DFT results

DFT-r2SCAN predicts that Ti7Al (space group Fm-3m) has an EFG V_zz (Al) of 0.02 ×10²¹ V/m².
DFT-r2SCAN gives the 193Ir Mössbauer spectrum of NiIrCu (space group Cmcm) an Ir isomer shift relative to Ir metal of 0.52 mm/s.
r2SCAN+rVV10 gives Ba3LuCrS6 (space group R-3c) an energy separation to the next valence band of the same spin of 0.00 eV.
DFT-r2SCAN predicts that Ir2ZnSi (space group P4/mmm) has a CIE L* of 74, a CIELAB red-green coordinate a* of -2, a colour coordinate b* of 4 and a CIE 1976 a,b chroma of 4.
r2SCAN+rVV10 gives ordered K0.5Li0.5I (space group Cmcm) an average electron effective mass of 0.34 m0.
DFT-r2SCAN gives AlPaTiO6 (space group P-31c) a nearest-neighbour bond length d(Al–O) of 1.90 angstrom, a nearest-neighbour bond length d(Ti–O) of 1.95 angstrom and a nearest-neighbour bond length d(Pa–O) of 2.20 angstrom.
DFT-r2SCAN gives InGaSiF6 (space group P3m1) a B/G of 3.28, a speed of sound (longitudinal) of 2.55 km/s, a transverse sound velocity of 1.19 km/s, an average sound speed v_avg of 1.33 km/s, a θ_Debye of 160 K and a minimum lattice contribution to the thermal conductivity of 0.44 W m⁻¹ K⁻¹.
r2SCAN+rVV10 shifted to the HSE06 gap gives KZnNpS3 (space group Cmcm) a long-wavelength limit of the optical refractive index n_∞ of 2.31, a clamped-ion dielectric permittivity ε(∞) of 5.35, a refractive index at 589 nm of 2.49, a zero-frequency electronic birefringence Δn(0) of 0.383, a 589 nm birefringence of 0.591 and a direct-transition absorption onset at α = 1 × 10⁴ cm⁻¹ of 1.81 eV.
DFT-r2SCAN predicts that rock-salt gadolinium monosulfide has a maximum sphere-projected spin moment of 7.03 μB.
DFT-r2SCAN gives MgCu5 (space group P-62m) an average volume per atom of 12.5 Å³/atom.
r2SCAN+rVV10 predicts that (CH6N3)(BF4) (space group R3m) has an energy above the convex hull of 8 meV per atom, an E_coh per atom of 4.41 eV/atom and a crystal density of 1.89 g/cm^3.
DFT-r2SCAN gives Ti6RhSn2 (space group P-62m) an imaginary part of the interband dielectric function at 3 eV of 17 and an imaginary part of the interband dielectric function at 5 eV of 9.9.
DFT-r2SCAN gives Ti5FeSn3 (space group Pbcm) a nearest-neighbour bond length d(Ti–Fe) of 2.55 angstrom, a nearest-neighbour bond length d(Ti–Sn) of 2.76 angstrom and a NN Ti–Ti separation of 2.77 angstrom.
r2SCAN+rVV10 predicts that CuSb2F8 (space group C2/m) has an effective mass m_n* for electrons 4° away from the c axis of 12 m0, an electron mass parallel to the b-axis of 17 m0 and a conduction-band effective mass 4° off the bc-plane normal of 36 m0.
DFT-r2SCAN gives ScRu2 (space group P63/mmc) a compression modulus of 205 GPa.
r2SCAN+rVV10 predicts that CsMn4S8 (space group R-3m) has a Bader partial charge averaged over Cs sites of 0.87 e, a Bader partial charge averaged over Mn sites of 1.34 e and a Bader partial charge averaged over S sites of -0.78 e.